{"compound": "Magnéli phase V5O9", "space_group": "P-1", "method": "PBEsol", "longest V–neighbour distance in the first coordination sphere [angstrom]": 2.124}
{"compound": "CrB-type vanadium monoboride", "system": "biaxially strained by -0.75% in the (001) plane", "method": "PBE", "longest V–neighbour distance in the first coordination sphere [angstrom]": 2.313, "εzz (z normal to the (001) plane) [%]": 0.281}
{"compound": "Ge₄TiV", "space_group": "F222", "system": "[010] axis strained uniaxially by +3%", "method": "r2SCAN", "longest V–neighbour distance in the first coordination sphere [angstrom]": 2.934, "average strain perpendicular to the loading direction [%]": -0.333}
{"compound": "Ba₂FeO₆V", "space_group": "Pmm2", "system": "[100] axis strained uniaxially by -1.6%", "method": "PBEsol", "longest V–neighbour distance in the first coordination sphere [angstrom]": 1.921, "average strain perpendicular to the loading direction [%]": 0.698}
{"compound": "betaII-trilithium vanadate", "system": "biaxially strained by -0.75% in the (001) plane", "method": "PBEsol", "longest V–neighbour distance in the first coordination sphere [angstrom]": 1.719, "εzz (z normal to the (001) plane) [%]": 0.695}
{"compound": "ScTaVZr", "space_group": "Pmm2", "system": "biaxially strained by +0.75% in the (001) plane", "method": "PBEsol", "longest V–neighbour distance in the first coordination sphere [angstrom]": 3.384, "εzz (z normal to the (001) plane) [%]": -0.744}
{"compound": "N₆Nb₄TiV", "space_group": "Pmm2", "system": "P = 12 GPa", "method": "r2SCAN", "longest V–neighbour distance in the first coordination sphere [angstrom]": 2.155, "relative change in volume ΔV/V0 [%]": -3.477}
{"compound": "C₄Hf₂NbV", "space_group": "Pmmm", "system": "biaxially strained by -3% in the (001) plane", "method": "r2SCAN", "longest V–neighbour distance in the first coordination sphere [angstrom]": 2.197, "εzz (z normal to the (001) plane) [%]": 1.704}
{"compound": "O₉Te₂V₂", "space_group": "Fdd2", "system": "biaxially strained by -1% in the (001) plane", "method": "PBE", "longest V–neighbour distance in the first coordination sphere [angstrom]": 2.084, "εzz (z normal to the (001) plane) [%]": 0.509}
{"compound": "MoO₈TaV", "space_group": "Cm", "system": "[001] axis strained uniaxially by +1%", "method": "r2SCAN", "longest V–neighbour distance in the first coordination sphere [angstrom]": 1.717, "average strain perpendicular to the loading direction [%]": -0.195}
{"compound": "Zr2VRu3Si3", "space_group": "Amm2", "system": "-1% biaxial strain in the (001) plane", "method": "PBEsol", "longest V–neighbour distance in the first coordination sphere [angstrom]": 3.002, "εzz (z normal to the (001) plane) [%]": 0.824}
{"compound": "HfV3Si4", "space_group": "Pmm2", "system": "+2% biaxial strain in the (100) plane", "method": "PBE", "longest V–neighbour distance in the first coordination sphere [angstrom]": 3.039, "εzz (z normal to the (100) plane) [%]": -3.864}
{"compound": "MoSi₆TaV", "space_group": "P2", "system": "P = 3 GPa", "method": "PBE", "longest V–neighbour distance in the first coordination sphere [angstrom]": 2.764, "relative change in volume ΔV/V0 [%]": -1.556}
{"compound": "TaNbV2O10", "space_group": "Pm", "system": "+0.5% biaxial strain in the (100) plane", "method": "PBE", "longest V–neighbour distance in the first coordination sphere [angstrom]": 1.988, "εzz (z normal to the (100) plane) [%]": -0.136}
{"compound": "Hf₂PtSi₄V", "space_group": "Pm", "system": "[100] axis strained uniaxially by +2%", "method": "r2SCAN", "longest V–neighbour distance in the first coordination sphere [angstrom]": 3.148, "average strain perpendicular to the loading direction [%]": -0.747}
{"compound": "Ta2Nb2VN5", "space_group": "Imm2", "system": "at 6 GPa", "method": "PBEsol", "longest V–neighbour distance in the first coordination sphere [angstrom]": 2.170, "relative change in volume ΔV/V0 [%]": -1.702}
{"compound": "VWSi4", "space_group": "Cmmm", "system": "-0.5% uniaxial strain along [100]", "method": "r2SCAN", "longest V–neighbour distance in the first coordination sphere [angstrom]": 2.588, "average strain perpendicular to the loading direction [%]": 0.059}
{"compound": "VCo2NiSi2", "space_group": "Pmn21", "method": "PBE", "longest V–neighbour distance in the first coordination sphere [angstrom]": 2.865}
{"compound": "VWN2", "space_group": "Pmn21", "method": "r2SCAN", "longest V–neighbour distance in the first coordination sphere [angstrom]": 1.981}
{"compound": "GeHf₂Si₃V₂", "space_group": "Pm", "system": "biaxially strained by +2.4% in the (001) plane", "method": "r2SCAN", "longest V–neighbour distance in the first coordination sphere [angstrom]": 2.926, "εzz (z normal to the (001) plane) [%]": -2.369}
{"compound": "HfO₄V", "space_group": "P2₁", "system": "biaxially strained by +3% in the (010) plane", "method": "PBE", "longest V–neighbour distance in the first coordination sphere [angstrom]": 2.176, "εzz (z normal to the (010) plane) [%]": -3.094}
{"compound": "S₄SnV", "space_group": "Cmmm", "system": "P = 2 GPa", "method": "PBEsol", "longest V–neighbour distance in the first coordination sphere [angstrom]": 2.343, "relative change in volume ΔV/V0 [%]": -2.162}
{"compound": "MoN₄Ti₂V", "space_group": "Cm", "system": "biaxially strained by +3.6% in the (010) plane", "method": "PBE", "longest V–neighbour distance in the first coordination sphere [angstrom]": 2.371, "εzz (z normal to the (010) plane) [%]": -2.112}
{"compound": "TiV2NbO8", "space_group": "Pmmm", "system": "at 5 GPa", "method": "PBEsol", "longest V–neighbour distance in the first coordination sphere [angstrom]": 1.961, "relative change in volume ΔV/V0 [%]": -2.015}